{"compound": "a-InGaZnO₄ (low density, 5.53 g/cc)", "system": "H atom (neighbours Ga at 1.58 Å (which has 3 O); nearest O at 2.44 and 2.61 Å) at an O vacancy holding one H (charge 0; as H on metal; the missing O was bonded to 1 In, 2 Ga and 1 Zn; nearest metals Ga at 1.8 Å, In at 2.5 Å, Ga at 2.6 Å, Zn at 2.6 Å and Zn at 3.3 Å)", "method": "r²SCAN", "remark": "a learned potential made the glass; it may ionize in a larger cell; this form is never the stable one in HSE06", "net s spin on the atom (in its PAW sphere) [electrons]": 0.004}
{"compound": "indium zinc oxide (amorphous, 5 In per 1 Zn)", "system": "O atom (neighbours In at 2.19 Å (which has 5 O), In at 2.19 Å (6 O), In at 2.23 Å (4 O), In at 2.38 Å (6 O); 2.92 Å from the defect) at an O vacancy (charge +1; the missing O was bonded to 4 In; nearest metals In at 1.9 Å, In at 2.1 Å, In at 2.4 Å, In at 2.9 Å and In at 3.7 Å)", "method": "r²SCAN", "remark": "a learned potential made the glass; it may ionize in a larger cell; this form is never the stable one in HSE06", "net s spin on the atom (in its PAW sphere) [electrons]": 0.009, "net p spin on the atom (in its PAW sphere) [electrons]": 0.060}
{"compound": "amorphous indium gallium zinc oxide with an atomic ratio of In:Ga:Zn = 2:1:2", "system": "O atom (neighbours Zn at 1.94 Å (which has 4 O), Ga at 2.00 Å (5 O), In at 2.24 Å (5 O), In at 2.26 Å (5 O); 2.63 Å from the defect) at interstitial H (charge 0; as H on metal; nearest metals Zn at 1.7 Å, Zn at 1.8 Å, In at 2.9 Å, In at 3.3 Å and In at 3.5 Å)", "method": "LAK on r2SCAN geometries", "remark": "a learned potential made the glass; the structure isn't a minimum in HSE06; this form is never the stable one in HSE06", "net s spin on the atom (in its PAW sphere) [electrons]": 0.003, "net p spin on the atom (in its PAW sphere) [electrons]": 0.085}
{"compound": "amorphous Ga-Zn oxide (Ga:Zn = 5:1)", "system": "Ga atom (neighbours O at 1.77, 1.89 and 1.90 Å; nearest metal Ga at 2.51 Å; 2.41 Å from the defect) at an O vacancy holding one H (charge 0; as H on metal; the missing O was bonded to 3 Ga; nearest metals Ga at 1.7 Å, Ga at 1.8 Å, Ga at 2.4 Å, Ga at 3.4 Å and Ga at 3.7 Å)", "method": "HSE06 on r2SCAN geometries", "remark": "a learned potential made the glass; this form is never the stable one in HSE06", "net s spin on the atom (in its PAW sphere) [electrons]": 0.034, "net p spin on the atom (in its PAW sphere) [electrons]": 0.085, "net d spin on the atom (in its PAW sphere) [electrons]": 0.028}
{"compound": "amorphous indium gallium zinc oxide with an atomic ratio of In:Ga:Zn = 3:2:1", "system": "O atom (neighbours Zn at 2.06 Å (which has 5 O), In at 2.12 Å (4 O), In at 2.19 Å (5 O), In at 2.26 Å (6 O); 2.67 Å from the defect) at an O vacancy (charge +1; the missing O was bonded to 3 In; nearest metals In at 2.1 Å, In at 2.2 Å, In at 2.3 Å, Ga at 3.0 Å and Ga at 3.4 Å)", "method": "LAK on r2SCAN geometries", "remark": "a learned potential made the glass; it may ionize in a larger cell; this form is never the stable one in HSE06", "net s spin on the atom (in its PAW sphere) [electrons]": 0.006, "net p spin on the atom (in its PAW sphere) [electrons]": 0.062}
{"compound": "a-Ga₂O₃", "system": "Ga atom (neighbours O at 1.91, 1.94, 1.94, 2.00 and 2.08 Å; nearest metal Ga at 2.84 Å; 5.34 Å from the defect) at interstitial H (charge 0; as a hydroxyl; nearest metals Ga at 2.2 Å, Ga at 2.6 Å, Ga at 2.7 Å, Ga at 2.7 Å and Ga at 2.7 Å)", "method": "HSE06 on r2SCAN geometries", "remark": "a learned potential made the glass; this form is never the stable one in HSE06", "net s spin on the atom (in its PAW sphere) [electrons]": 0.004, "net p spin on the atom (in its PAW sphere) [electrons]": 0.003, "net d spin on the atom (in its PAW sphere) [electrons]": 0.001}
{"compound": "amorphous indium gallium zinc oxide with an atomic ratio of In:Ga:Zn = 1:3:6", "system": "Zn atom (neighbours O at 1.93, 1.95, 2.03, 2.27 and 2.37 Å; nearest metal Zn at 2.99 Å; 3.49 Å from the defect) at an O vacancy (charge +1; the missing O was bonded to 1 In, 1 Ga and 2 Zn; nearest metals Ga at 1.8 Å, In at 2.0 Å, Zn at 2.1 Å, Zn at 2.1 Å and Zn at 3.5 Å)", "method": "HSE06 on r2SCAN geometries", "remark": "a learned potential made the glass; this form is never the stable one in HSE06", "net s spin on the atom (in its PAW sphere) [electrons]": 0.003, "net p spin on the atom (in its PAW sphere) [electrons]": 0.003, "net d spin on the atom (in its PAW sphere) [electrons]": 0.001}
{"compound": "amorphous indium gallium zinc oxide with an atomic ratio of In:Ga:Zn = 5:1:6", "system": "In atom (neighbours O at 2.13, 2.15, 2.15, 2.22, 2.24 and 2.26 Å; nearest metal Zn at 2.97 Å; 4.42 Å from the defect) at interstitial H (charge 0; as H on metal; nearest metals Zn at 1.7 Å, In at 2.3 Å, In at 2.5 Å, In at 3.1 Å and Zn at 3.2 Å)", "method": "r²SCAN", "remark": "a learned potential made the glass; the structure isn't a minimum in HSE06; this form is never the stable one in HSE06", "net s spin on the atom (in its PAW sphere) [electrons]": -0.001, "net p spin on the atom (in its PAW sphere) [electrons]": 0.000, "net d spin on the atom (in its PAW sphere) [electrons]": 0.001}
{"compound": "amorphous indium gallium zinc oxide with an atomic ratio of In:Ga:Zn = 1:4:1", "system": "H atom (neighbours Ga at 1.59 Å (which has 3 O), Ga at 1.92 Å (5 O); nearest O at 2.46 and 2.57 Å) at an O vacancy holding one H (charge 0; as H on metal; the missing O was bonded to 1 In and 3 Ga; nearest metals Ga at 1.8 Å, Ga at 2.0 Å, Ga at 2.4 Å, In at 2.5 Å and Ga at 3.3 Å)", "method": "LAK on r2SCAN geometries", "remark": "a learned potential made the glass; this form is never the stable one in HSE06", "net s spin on the atom (in its PAW sphere) [electrons]": 0.000}
{"compound": "indium zinc oxide (amorphous, 1 In per 2 Zn)", "system": "In atom (neighbours O at 2.05, 2.07, 2.08 and 2.30 Å; nearest metal Zn at 2.86 Å; 2.09 Å from the defect) at an O vacancy (charge +1; the missing O was bonded to 2 In and 1 Zn; nearest metals Zn at 1.7 Å, In at 2.1 Å, In at 2.1 Å, Zn at 2.9 Å and Zn at 3.2 Å)", "method": "HSE06 on r2SCAN geometries", "remark": "a learned potential made the glass; this form is never the stable one in HSE06", "net s spin on the atom (in its PAW sphere) [electrons]": 0.028, "net p spin on the atom (in its PAW sphere) [electrons]": 0.034, "net d spin on the atom (in its PAW sphere) [electrons]": 0.012}
{"compound": "indium gallium oxide (amorphous, 1 In per 5 Ga)", "system": "Ga atom (neighbours O at 1.81, 1.86, 1.87 and 1.89 Å; nearest metal Ga at 2.89 Å; 4.01 Å from the defect) at an O vacancy (charge +1; the missing O was bonded to 3 Ga; nearest metals Ga at 1.2 Å, Ga at 1.8 Å, Ga at 3.3 Å, Ga at 3.6 Å and Ga at 3.6 Å)", "method": "r²SCAN", "remark": "a learned potential made the glass; this form is never the stable one in HSE06", "net s spin on the atom (in its PAW sphere) [electrons]": 0.021, "net p spin on the atom (in its PAW sphere) [electrons]": 0.018, "net d spin on the atom (in its PAW sphere) [electrons]": 0.001}
{"compound": "amorphous indium gallium zinc oxide with an atomic ratio of In:Ga:Zn = 1:3:2", "system": "O atom (neighbours Ga at 1.87 Å (which has 3 O), Ga at 1.88 Å (4 O), In at 2.16 Å (5 O); 2.95 Å from the defect) at an O vacancy holding one H (charge 0; as H on metal; the missing O was bonded to 3 Ga; nearest metals Ga at 1.9 Å, Ga at 1.9 Å, Ga at 2.5 Å, Ga at 3.3 Å and Ga at 3.3 Å)", "method": "HSE06 on r2SCAN geometries", "remark": "a learned potential made the glass; this form is never the stable one in HSE06", "net s spin on the atom (in its PAW sphere) [electrons]": 0.010, "net p spin on the atom (in its PAW sphere) [electrons]": 0.082}